Formula	Symmetry	Method	Remark	Mean electron effective mass [m_e]
Li2SnO3	Cmc21	PBEsol	-	0.44
Rb2SCl4IBr	I4mm	PBEsol	-	0.37
Li2H6SO3	Amm2	r2SCAN+D3(BJ)	-	0.45
CsRb3I8	Cm	PBEsol	doubtful	0.27
Ba2Hf3S8	C2/m	MVS	doubtful	0.73
AcLaTl2SeS3	Pm	optB86b-vdW	doubtful	0.82
SrZnNBr	R-3m	PBEsol	-	0.18
Zn2SiO4	Cmmm	PBEsol+D3(BJ)	-	0.25
LiCuIn2Te2Se2	Fmm2	TASK	-	0.24
CsZnGaF6	P312	PBEsol	-	0.56
NaAlS2	I-42d	PBEsol+SOC	-	0.28
Tl2MnCl5Br	I4mm	SCAN+rVV10	-	0.84